r2SCAN meta-GGA run on C49 HfSi2 [Cmcm], (001) surface, 7.3 Å film finished: E_vac − EF = 4.4 eV [measured: HfSi2 (Cmcm): work function = 4.51 eV (298 K)]